Simulation summary

- CoRh5Pt6 in Immm, No. 71: r2SCAN μ_0M_s 0.49 T, spin polarization of the density of states at the Fermi level 4 %